1. Cu2AuTi (space group P4/mmm, No. 123): PBE DOS near EF (about ±0.2 eV) 0.764 states/eV per atom, spin polarisation near the Fermi level 24.65 %, maximum local spin moment 0.315 Bohr magnetons
2. Al2Ga2N3P (space group P3m1, No. 156): SCAN DOS near EF (about ±0.2 eV) 0.047 states/eV per atom
3. Zr3PbC2Ge2 (space group Cmm2, No. 35): r2SCAN DOS near EF (about ±0.2 eV) 0.513 states/eV per atom
4. ordered Si0.5Ge0.25Sn0.25 (space group P-6m2, No. 187), +1.2% biaxial strain parallel to (0001): LDA DOS near EF (about ±0.2 eV) 0.133 states/eV per atom, strain energy 3.484 meV atom⁻¹, direction-averaged in-plane stress σip (positive for tension) 1.918 GPa
5. breithauptite (nickel antimonide), +2% biaxial strain parallel to (0001): PBEsol DOS near EF (about ±0.2 eV) 0.568 states/eV per atom, mean Fermi velocity ⟨vF⟩ 5.675 10⁵ m/s, strain energy 8.278 meV atom⁻¹, direction-averaged in-plane stress σip (positive for tension) 3.893 GPa
6. HfSi (space group Cmmm): LDA DOS near EF (about ±0.2 eV) 0.473 states/eV per atom
7. Co3MgO4 (space group P3m1, No. 156): PBEsol DOS near EF (about ±0.2 eV) 0.896 states/eV per atom, maximum local spin moment 2.482 Bohr magnetons
8. ZnMgGeSb2 (space group P-6m2, No. 187), P = 1 GPa: r2SCAN DOS near EF (about ±0.2 eV) 0.348 states/eV per atom